{"compound": "Zr4AlSi", "space_group": "I422", "method": "RPBE", "ΔE_NH* (RPBE) [eV]": -1.65}